compound; space group; case; functional; remark; result; lab value
Mn3Al; I4/mmm; (001) biaxial strain, ε∥ = +2%, ε⊥ = 0; r²SCAN; -; "DOS within ~0.2 eV of EF 0.602 states/eV per atom; mean carrier speed at the Fermi energy 2.784 10⁵ m/s; near-EF spin polarization -54.54 %; largest local spin magnetic moment μ_spin 3.782 μ_B"; -
Ta2Nb3C2N3; Amm2; (001) biaxial strain, ε∥ = +2%, ε⊥ = 0; GGA-PBE; -; "DOS within ~0.2 eV of EF 0.526 states/eV per atom; strain-induced change in total energy 19.94 meV per atom; mean biaxial stress (tension positive) 14.17 GPa"; -
MnFe7; P2/m; -; GGA-PBE; -; "DOS within ~0.2 eV of EF 0.929 states/eV per atom; near-EF spin polarization 45.14 %; largest local spin magnetic moment μ_spin 2.321 μ_B"; -
PdTiSi2; Pmn21; -; r²SCAN; -; DOS within ~0.2 eV of EF 0.403 states/eV per atom; -
GaBAsSb; P3m1; -; LDA; -; "DOS within ~0.2 eV of EF 0.374 states/eV per atom; mean carrier speed at the Fermi energy 8.869 10⁵ m/s"; -
Au4InGe; P-6m2; -; GGA-PBEsol; -; DOS within ~0.2 eV of EF 0.325 states/eV per atom; -
tantalum(IV) sulfide; -; 2D sheet; GGA-PBE; -; "DOS within ~0.2 eV of EF 0.487 states/eV per atom; in-plane ⟨Y2D⟩ 96.62 N/m"; -
CdNi3O4; Pm-3m; under uniaxial strain of +1% in the [111] direction; GGA-PBE; -; DOS within ~0.2 eV of EF 0.221 states/eV per atom; -
Li2PdIn; F-43m; -; r²SCAN; -; "DOS within ~0.2 eV of EF 0.354 states/eV per atom; mean carrier speed at the Fermi energy 9.339 10⁵ m/s"; -
MnFe2Pd3; P4/mmm; [001], [100] shear strain component = +1.5%; WC; -; "DOS within ~0.2 eV of EF 0.728 states/eV per atom; near-EF spin polarization -60.11 %; largest local spin magnetic moment μ_spin 3.817 μ_B"; -
Co3GeSnS2; R-3m; (0001) biaxial strain, ε = -1.5%; LDA; -; DOS within ~0.2 eV of EF 0.626 states/eV per atom; -
AgPt3Au2; C2; (001) biaxial strain, ε = +1.6%; GGA-PBEsol; -; "DOS within ~0.2 eV of EF 0.743 states/eV per atom; strain-induced change in total energy 6.491 meV per atom; mean biaxial stress (tension positive) 4.103 GPa"; -
TaSiCSn; Pmm2; at 7.5 GPa; r²SCAN; -; "DOS within ~0.2 eV of EF 0.486 states/eV per atom; mean carrier speed at the Fermi energy 4.224 10⁵ m/s"; -
ordered Sn0.625Ge0.375; Cm; 75% unlike-species pairs, Cm ordering; r²SCAN; -; DOS within ~0.2 eV of EF 0.037 states/eV per atom; -
CdCuO2; R3m; +1% strain along [0001], no Poisson relaxation; LDA; -; "DOS within ~0.2 eV of EF 0.823 states/eV per atom; mean carrier speed at the Fermi energy 1.892 10⁵ m/s; largest local spin magnetic moment μ_spin 0.000 μ_B"; -
LuGaSn; Imma; at 4.5 GPa; PBE+D3(BJ); -; DOS within ~0.2 eV of EF 0.423 states/eV per atom; -
Si4GeSn3; Cmm2; +0.8% biaxial strain in the (001) plane; revTPSS; -; "DOS within ~0.2 eV of EF 0.034 states/eV per atom; strain-induced change in total energy 1.082 meV per atom; mean biaxial stress (tension positive) 0.825 GPa"; -
C38-type manganese aluminum germanide; -; under uniaxial strain of -2% in the [001] direction; GGA-PBE; -; "DOS within ~0.2 eV of EF 0.491 states/eV per atom; near-EF spin polarization -44.66 %; largest local spin magnetic moment μ_spin 1.893 μ_B"; unstrained MnAlGe (Cu2Sb type, P4/nmm): ordered moment 1.7 μB (for Mn, M(I) site)
rock-salt zirconium mononitride; -; (001) biaxial strain, ε = +2%; LDA; -; "DOS within ~0.2 eV of EF 0.329 states/eV per atom; mean carrier speed at the Fermi energy 10.17 10⁵ m/s; strain-induced change in total energy 18.48 meV per atom; mean biaxial stress (tension positive) 11.94 GPa"; -
Zr4TaC5; I4/mmm; under uniaxial strain of -0.8% in the [100] direction; GGA-PBE; -; DOS within ~0.2 eV of EF 0.198 states/eV per atom; -
Ge2Sb2Te; -; 2D sheet; GGA-PBEsol; doubtful; DOS within ~0.2 eV of EF 0.492 states/eV per atom; -
NbAl2; P6/mmm; -; revPBE; -; "DOS within ~0.2 eV of EF 0.614 states/eV per atom; mean carrier speed at the Fermi energy 4.035 10⁵ m/s"; -
SnGe3; P-4m2; +2% biaxial strain in the (100) plane; r²SCAN; -; "DOS within ~0.2 eV of EF 0.040 states/eV per atom; strain-induced change in total energy 8.382 meV per atom; mean biaxial stress (tension positive) 2.583 GPa"; -
HgCuAs; P4/nmm; at 1.5 GPa; r²SCAN+SOC; -; DOS within ~0.2 eV of EF 0.312 states/eV per atom; -